Simulation summary

- WMoAl10 (P312), neutral Mo-on-Al antisite (site 2 of 5), 48-atom cell, from the pure elements: PBE (remark: doubtful: it includes the strain energy of another functional's geometry) defect formation enthalpy ΔH_f 0.51 eV
- LiMg2 (P6_3/mmc): MEAM (force field) V/N 21.7 A^3/atom
- MoWSe3Te, nanosheet: GLLB-SC CBM effective mass 0.43 m0
- tungsten mononitride (WN) (P6_3mc), (10-10) face, 5.0 Å film: RPBE work function φ 4.76 eV; vs lab value: WN (phase not stated): work function = 5 eV
- MgCdZn2O4 (Pm): r²SCAN+D3(BJ) (remark: doubtful: it includes the strain energy of another functional's geometry) heat of formation -1.80 eV atom⁻¹
- In4AlP3As2 (Cm), neutral missing P atom (V_P) (next to 1 Al and 3 In), 30-atom cell: r²SCANh+D4 (remark: doubtful: the step to a band edge, which was taken from another method's bands, may not hold here) calculated HOMO-LUMO gap 0.000 eV
- fcc Ir (Fm-3m): LDA average DOS within approximately ±0.4 eV of the Fermi level 0.945 states/eV per atom
- zinc-blende gallium arsenide (F-43m), (110) face, 4.1 Å film: HSE06@PBE calculated E_g (direct) 2.374 eV; vs lab value: bulk GaAs (zincblende, F-43m): band gap = 1.43 eV
- TiV3Al2C2 (P3m1), (11-20) face, 4.4 Å film: revPBE (remark: doubtful: it includes the strain energy of another functional's geometry) specific surface energy 2.61 J/m²
- LaCu2Ni3 (P6/mmm): PET-OMat-S (machine-learned potential) ΔE_mix vs. P6/mmm LaNi5 and P6/mmm LaCu5 -26.30 meV/atom
- Sc2Sb2Se4TeS, sheet: HSE06 (remark: doubtful: it includes the strain energy of another functional's geometry) mixing enthalpy ΔH_mix with respect to ScSbSe2Te and ScSbSe2S in the same 2D structure -3.070 meV/atom
- PtNiSi2 (P4mm): r²SCAN average DOS within approximately ±0.2 eV of the Fermi level 0.245 states/eV per atom, Fermi-surface average of v_F 5.873 10⁵ m/s
- tantalum pentoxide (Ta2O5) (Cmmm), (010) face, 13.1 Å film: PET-OMAD-S (machine-learned potential) specific surface energy 0.76 J/m²
- NiCu5, (010)-oriented slab, about 11 Å thick, with Ag for the outermost Cu: PBEsol work function φ 4.57 eV
- InGaSe2 (R3m): MACE-MPA-0+D3(BJ) (machine-learned potential) heat of formation -0.54 eV atom⁻¹
- L12 MnPt3 (Pm-3m), (111) face, 11.2 Å film: optB86b-vdW spin polarization near the Fermi level 7.53 %, largest local spin magnetic moment μ_spin 3.869 Bohr magnetons